Simulation summary

At the DFT-r2SCAN level, Ti₄Sn₂BN in P3̄m1, No. 164 shows a 3d-projected electron count per Ti site in the occupied bands of 2.8, a barycentre of the filled part of the Ti 3d band referenced to the Fermi energy of -2.17 eV, a 5s-projected electron count per Sn site in the occupied bands of 1.5, a barycentre of the filled part of the Sn 5s band referenced to the Fermi energy of -7.64 eV, a 5p-projected electron count per Sn site in the occupied bands of 2.9 and a barycentre of the filled part of the Sn 5p band referenced to the Fermi energy of -3.38 eV.
At the DFT-r2SCAN level, ZnGeAs2 in P-4m2 shows a 3d-projected electron count per Zn site in the occupied bands of 10, a barycentre of the filled part of the Zn 3d band referenced to the Fermi energy of -7.17 eV, a 4s-projected electron count per Ge site in the occupied bands of 1.4, a barycentre of the filled part of the Ge 4s band referenced to the Fermi energy of -9.64 eV, a 4p-projected electron count per Ge site in the occupied bands of 2.4 and a 4s-projected electron count per As site in the occupied bands of 1.7.
According to DFT-r2SCAN, Th₃Ni₂B₂C₃ in I4/mmm, No. 139 has a 6d-projected electron count per Th site in the occupied bands of 2.4, a 5f-projected electron count per Th site in the occupied bands of 0.5, a barycentre of the filled part of the Th 5f band referenced to the Fermi energy of -2.23 eV, a 3d-projected electron count per Ni site in the occupied bands of 8.8, a barycentre of the filled part of the Ni 3d band referenced to the Fermi energy of -2.48 eV and a 2p-projected electron count per B site in the occupied bands of 2.5.
At the DFT-r2SCAN level, TiTa2Sb in P42/mmc shows a 3d-projected electron count per Ti site in the occupied bands of 3.0, a barycentre of the filled part of the Ti 3d band referenced to the Fermi energy of -1.22 eV, a 5d-projected electron count per Ta site in the occupied bands of 4.2, a barycentre of the filled part of the Ta 5d band referenced to the Fermi energy of -2.02 eV, a 5s-projected electron count per Sb site in the occupied bands of 1.4 and a barycentre of the filled part of the Sb 5s band referenced to the Fermi energy of -10.85 eV.
At the DFT-r2SCAN level, BaZnPb in P6₃/mmc, No. 194 shows a 5p-projected electron count per Ba site in the occupied bands of 6.0, a barycentre of the filled part of the Ba 5p band referenced to the Fermi energy of -14.18 eV, a 3d-projected electron count per Zn site in the occupied bands of 10, a barycentre of the filled part of the Zn 3d band referenced to the Fermi energy of -7.56 eV, a 6s-projected electron count per Pb site in the occupied bands of 1.8 and a barycentre of the filled part of the Pb 6s band referenced to the Fermi energy of -8.71 eV.
At the DFT-r2SCAN level, UPt₄Ge₁₂ in Im3̄, No. 204 shows a 6d-projected electron count per U site in the occupied bands of 2.4, a barycentre of the filled part of the U 6d band referenced to the Fermi energy of -3.30 eV, a 5f-projected electron count per U site in the occupied bands of 3.1, a barycentre of the filled part of the U 5f band referenced to the Fermi energy of -0.69 eV, a 5d-projected electron count per Pt site in the occupied bands of 8.9 and a barycentre of the filled part of the Pt 5d band referenced to the Fermi energy of -3.96 eV.
According to DFT-r2SCAN, Sc₅ZrRu₆ in Immm, No. 71 has a 3d-projected electron count per Sc site in the occupied bands of 1.8, a barycentre of the filled part of the Sc 3d band referenced to the Fermi energy of -1.82 eV, a 4d-projected electron count per Zr site in the occupied bands of 3.0, a barycentre of the filled part of the Zr 4d band referenced to the Fermi energy of -2.33 eV, a 4d-projected electron count per Ru site in the occupied bands of 7.5 and a barycentre of the filled part of the Ru 4d band referenced to the Fermi energy of -1.74 eV.
According to DFT-r2SCAN, LaAu₂Ge₂ in I4/mmm, No. 139 has a 4s-projected electron count per Ge site in the occupied bands of 1.4, a barycentre of the filled part of the Ge 4s band referenced to the Fermi energy of -9.11 eV, a 4p-projected electron count per Ge site in the occupied bands of 3.0 and a barycentre of the filled part of the Ge 4p band referenced to the Fermi energy of -3.71 eV.
According to r²SCAN+U+rVV10, C₂H₁₈CoN₂O₁₂S₂ in P1̄, No. 2 has a 2p-projected electron count per C site in the occupied bands of 2.9, a VBM-referenced center of mass of the occupied C 2p partial DOS of -5.57 eV, a 3p-projected electron count per S site in the occupied bands of 1.2, a VBM-referenced center of mass of the occupied S 3p partial DOS of -6.53 eV, a 2p-projected electron count per O site in the occupied bands of 5.0 and a VBM-referenced center of mass of the occupied O 2p partial DOS of -3.75 eV.
According to DFT-r2SCAN, CaRhPtGe2 in I-4m2 has a 4p-projected electron count per Ge site in the occupied bands of 3.1 and a barycentre of the filled part of the Ge 4p band referenced to the Fermi energy of -4.03 eV.
At the r²SCAN+rVV10 level, C18H14N4O6Zn in P-1 shows a 3d-projected electron count per Zn site in the occupied bands of 10, a VBM-referenced center of mass of the occupied Zn 3d partial DOS of -4.69 eV, a 2p-projected electron count per C site in the occupied bands of 2.6, a VBM-referenced center of mass of the occupied C 2p partial DOS of -5.50 eV, a 2p-projected electron count per O site in the occupied bands of 4.7 and a VBM-referenced center of mass of the occupied O 2p partial DOS of -4.17 eV.
According to DFT-r2SCAN, Ag₁₅In₄Sb in P4/mmm, No. 123 has a 4d-projected electron count per Ag site in the occupied bands of 9.8, a barycentre of the filled part of the Ag 4d band referenced to the Fermi energy of -5.06 eV, a 5s-projected electron count per In site in the occupied bands of 1.4, a barycentre of the filled part of the In 5s band referenced to the Fermi energy of -5.96 eV, a 5p-projected electron count per In site in the occupied bands of 2.5 and a barycentre of the filled part of the In 5p band referenced to the Fermi energy of -3.36 eV.